Simulation summary

formula & symmetry & method & remark & result \\
\hline
orthorhombic NaRh$_3$O$_6$ & Pmm2 & r2SCAN & the magnetic order is undecided & largest site-resolved magnetic moment 0.21 Bohr magnetons; net magnetization 0.00 T; modulus of the electron spin polarization P(E$_F$) 0.00 %; FM stabilisation energy against the most favourable competing order 0.0 meV per magnetic atom \\
Hf15ReC16 & Im-3m & r2SCAN & - & largest site-resolved magnetic moment 0.32 Bohr magnetons; net magnetization 0.00 T; modulus of the electron spin polarization P(E$_F$) 0.00 %; FM stabilisation energy against the most favourable competing order -9 meV per magnetic atom \\
tetragonal gadolinium molybdate & - & r2SCAN & the magnetic order is undecided & largest site-resolved magnetic moment 6.86 Bohr magnetons; net magnetization 0.00 T; FM stabilisation energy against the most favourable competing order 0.0 meV per magnetic atom \\
orthorhombic NaGdIn$_{11}$Al$_3$F$_{24}$ & Cmmm & r2SCAN & the magnetic order is undecided & largest site-resolved magnetic moment 6.88 Bohr magnetons; net magnetization 0.12 T \\